Simulation summary

We ran DFT-r2SCAN on MgNiIr2 (C2/m, No. 12) and found that its Ni-site μ_spin magnitude (incl. SOC) is 0.71 μB, its Ir-site μ_spin magnitude (incl. SOC) is 0.20 μB and its total ms (with SOC) is 1.05 μB per formula unit.
When Ti8Mo2Ir (C2/m) is calculated with DFT-r2SCAN, the Ti 3d PDOS at EF (states/eV/Ti atom) is 1.00, the Mo 4d PDOS at EF (states/eV/Mo atom) is 0.54 and the Ir 5d PDOS at EF (states/eV/Ir atom) is 0.14.
When Sc2Rh5GeSi2 (P4/mbm, No. 127) is calculated with DFT-r2SCAN, the mean Sc Bader volume is 10.3 Å³, the mean Rh Bader volume is 18.6 Å³, the mean Ge Bader volume is 15.3 Å³ and the mean Si Bader volume is 10.4 Å³.
We ran r2SCAN+rVV10 on Cs2MgHg2Te4 (C2/m, No. 12) and found that its absolute value of the nuclear quadrupole coupling constant of magnesium is 11.8 MHz and its max. NQR freq. (Mg) is 3.51 MHz.
We ran r2SCAN+rVV10 on Ti3IrS8 (R-3m) and found that its Ti-site Vzz is -2.84 ×10²¹ V/m², its EFG asymmetry (Ti) is 0.81, its absolute value of the nuclear quadrupole coupling constant of titanium is 16.9 MHz and its max. NQR freq. (Ti) is 3.38 MHz.
We ran DFT-r2SCAN on Ag2In (I4/mmm, No. 139) and found that its Ag-site Vzz is -1.59 ×10²¹ V/m², its EFG asymmetry (Ag) is 0.00, its In-site Vzz is -6.81 ×10²¹ V/m², its EFG asymmetry (In) is 0.00, its absolute value of the nuclear quadrupole coupling constant of indium is 127 MHz and its max. NQR freq. (In) is 21.2 MHz.
When La4CoBi (C2/m, No. 12) is calculated with DFT-r2SCAN, the plasma energy is 2.17 eV, the root mean square (RMS) electron velocity on the Fermi surface is 2.46 ×10⁵ m/s, the λ × ρ0 is 27.8 ×10⁻¹⁶ Ω m², the smallest intraband plasma frequency is 1.48 eV, the largest principal plasma frequency is 2.46 eV and the electrical resistivity times electron mean free path (ρ·λ) for transport along the best axis is 22.0 ×10⁻¹⁶ Ω m².
We ran DFT-HSE06 on Te2Br (Cm) and found that its calculated band gap Eg is 1.1 eV. When Te2Br (phase not stated) is measured, the band gap is 0.6 eV (single crystal, electrical conductivity vs temperature).
When Pd2CuIn (I4/mmm, No. 139) is calculated with DFT-r2SCAN, the per-atom electron population of the occupied Pd(4d) states is 9.4, the Pd 4d-band center vs. EF (occupied states) is -3.15 eV, the per-atom electron population of the occupied Cu(3d) states is 9.8, the Cu 3d-band center vs. EF (occupied states) is -2.52 eV, the per-atom electron population of the occupied In(5s) states is 1.2 and the In 5s-band center vs. EF (occupied states) is -6.39 eV.
We ran DFT-r2SCAN on La2PtCuZn4 (Amm2, No. 38) and found that its hyperbolic bandwidth is 0.00 eV and its average interband contribution to Im(ε) in the 800–2500 nm range is 38.
We ran DFT-r2SCAN on Y2Cu4Ga3Si (P-4m2, No. 115) and found that its per-atom electron population of the occupied Y(4d) states is 2.2, its Y 4d-band center vs. EF (occupied states) is -2.43 eV, its per-atom electron population of the occupied Cu(3d) states is 9.7, its Cu 3d-band center vs. EF (occupied states) is -3.56 eV, its per-atom electron population of the occupied Ga(4s) states is 1.2 and its Ga 4s-band center vs. EF (occupied states) is -6.75 eV.
We ran DFT-r2SCAN on La2Ni4Ga3Ge (P-4m2) and found that its bare Drude plasma energy is 3.91 eV, its smallest eigenvalue of the unscreened plasma frequency tensor is 2.73 eV, its energy of the lowest plasmon mode is 13.51 eV, its quasi-static Q_LSPR (−ε1/ε2) at 633 nm is 0.38, its fraction of incident sunlight absorbed by an opaque specimen is 39 % and its fraction of daylight transmitted by a 10-nm-thick film is 32 %.